First-principles data

Task: estimate the DFT (r2SCAN) result for a pair made of C on the S site and N on the S site in tungstenite (WS2) (space group P6_3/mmc) (2H polytype, at the measured lattice, charge -1, C3v symmetry, local vibrational mode: the 2nd highest of 4, shared by the defect's C and N).
Answer: Δω_harm (¹⁴N → ¹⁵N at the defect N) -7.7 cm^-1 and Δω_harm (¹²C→¹³C at defect C) -14.6 cm^-1